Simulation summary

r2SCAN+D3(BJ) predicts that technetium hexafluoride (R-3) (at 2 GPa) has a lattice parameter a of 4.750 angstrom, a unit-cell parameter c of 13.10 angstrom, a mass per unit volume of 4.123 g cm⁻³, a mean distance to the closest neighbouring atom of 1.822 angstrom, a smallest first-neighbour distance of technetium of 1.822 angstrom and a longest Tc–X distance (X = first-shell neighbor) of 1.822 angstrom. Experimentally, TcF6 (Im-3m) at ambient pressure has a density of 3 g/cm³.